First-principles data

* the gas-phase dissociative ionization e⁻ + HfO(OH) → HfO⁺ + OH + 2 e⁻: r²SCAN-D4//ωB97X-D3(BJ) (remark: not checked against measurements) thermochemical threshold energy at 0 K 12.74 eV
* AlSb (F-43m), H on Sb's site: r²SCAN+rVV10 with HSE06 band edges (remark: a charge may not be stable) zero phonon line (hole capture at charge -1) 0.96 eV, relaxation energy (hole capture at charge -1) 0.50 eV, mean phonon energy (hole capture at charge -1) 22 meV, lower bound on the Huang Rhys factor (hole capture at charge -1) 22.6, classical barrier to nonradiative capture (hole capture at charge -1) 0.10 eV, emission width at 300 K (hole capture at charge -1) 0.39 eV
* hexagonal Pd2Si (P-62m, no. 189), free-standing 0.58 nm diameter [2-1-10] nanowire, wire stoichiometry Pd8Si4, 12 atoms in the 1D unit cell: PBEsol on rescaled r²SCAN geometries (remark: not checked against measurements; partly reconstructed from the ideal cut) excess energy over the bulk crystal (0 K) 1.135 eV/atom, excess energy per nominal surface area (0 K) 1.88 J/m²
* H-covered Ge(111), reaction SiHCl3(g) + H* → SiHCl2* + HCl(g) (exchange with a surface group; the two bonds swap partners) at a surface Ge atom, 1.25 nm² cell: transition-state theory on r²SCAN+rVV10 (remark: not checked against measurements) log10 of the rate of crossing the barrier in s⁻¹ (from the gas at 1 Torr, per free site, 300 °C) -13.6, log10 of the rate of crossing the barrier in s⁻¹ (from the gas at 1 Torr, per free site, 400 °C) -11.2, log10 of the rate of crossing the barrier in s⁻¹ (from the gas at 1 Torr, per free site, 500 °C) -9.5, log10 of the rate constant of crossing the barrier in s⁻¹ (from the adsorbed state, 300 °C) -4.3, log10 of the rate constant of crossing the barrier in s⁻¹ (from the adsorbed state, 400 °C) -1.8, log10 of the rate constant of crossing the barrier in s⁻¹ (from the adsorbed state, 500 °C) 0.1
* a-TiSi2O6, one H2 molecule, at the migration bottleneck of one glass model, inside a ring with 1 Ti, 7 Si and 8 O members, centred 1.78 Å from the nearest atom before gas insertion, tightest contact 2.24 Å from guest H to host O: r²SCAN+rVV10 (remark: a learned potential made the glass) length of the hop over the barrier 6.1 Å, largest net move of an atom of the glass in the hop over the barrier 0.6 Å, barrier of that single hop from its shallower side (at coarser settings) 0.40 eV, barrier of that single hop from its deeper side (at coarser settings) 0.48 eV
* layered hexagonal (held flat) ZnO with Be on 50% of the cation sites, stress-free, one quasi-random Zn24Be24O48 cell: r²SCAN (remark: not checked against measurements) lattice constant a 3.019 Å, lattice constant c 4.885 Å
* SiBrI3 surface species on a NbSi2(10-12) slab with silicon termination: rev-vdW-DF2 zero-point energy change on adsorption 0 eV, net Bader charge on the adsorbate -0.17 e, work function change on adsorption (one adsorbate per 1.53 nm²) -0.27 eV, highest harmonic wavenumber of the adsorbate 420 cm-1
* amorphous InGaZnO4, Ga atom (bonded to 6 O; 3.90 Å from the defect) at an O vacancy holding one H (charge -1; as H on metal; the missing O was bonded to 1 In, 1 Ga and 1 Zn; nearest metals In at 1.5 Å, Ga at 1.6 Å, Ga at 2.6 Å, Ga at 3.5 Å and Ga at 3.6 Å): LAK on r²SCAN geometries (remark: such values missed their lab check; a learned potential made the glass; the structure isn't a minimum in HSE06; metals trap two of the electrons, and in HSE06 such forms are almost never as stable as charge +1) quadrupole coupling C_Q of ⁷¹Ga 12.0 MHz
* the gas-phase dissociative electron attachment e⁻ + RuMe(CO)2 → RuMe(CO)⁻ + CO: PBE0-D3(BJ)//ωB97X-D3(BJ) (remark: not checked against measurements; a ground state's spin is unsure) thermochemical threshold energy at 0 K 0.65 eV
* a 2-atom Pd cluster on monolayer MoS2, lowest form found, unreacted with the surface: r²SCAN+rVV10 (remark: this method missed its lab check) binding energy per atom against isolated adatoms (positive if bound) 0.07 eV, energy to detach one atom as an isolated adatom 0.13 eV, binding energy per atom against free atoms (positive if bound) 2.71 eV
* 2-atom Bi cluster adsorbed on H-passivated Si(100)-2×1, one H bonded to every dimer atom, most favorable adsorption geometry found, cluster unreacted with the surface: HSE06+D3(BJ)//r²SCAN+rVV10 (remark: the same calculation in r2SCAN+rVV10 missed its lab check) binding energy per atom against free atoms (positive if bound) 1.45 eV
* a-InGaZnO (In:Ga:Zn = 3:1:1), In atom (neighbours O at 2.08, 2.14, 2.21, 2.23, 2.26 and 2.35 Å; nearest metal Zn at 3.11 Å; 5.01 Å from the defect) at an O vacancy holding one H (charge 0; as H on metal; the missing O was bonded to 4 In; nearest metals In at 2.1 Å, In at 2.1 Å, In at 2.6 Å, In at 2.6 Å and In at 2.9 Å): HSE06 on r²SCAN geometries (remark: not checked against measurements; a learned potential made the glass; it may ionize in a larger cell; this method's Ga and In couplings were 30 to 70% too small in two measured radicals; the isotropic part lacks core polarization; this form is never the stable one in HSE06) isotropic ¹¹⁵In hyperfine coupling 137 MHz, principal ¹¹⁵In hyperfine value (smallest in size) 135 MHz, principal ¹¹⁵In hyperfine value (middle in size) 135 MHz, principal ¹¹⁵In hyperfine value (largest in size) 142 MHz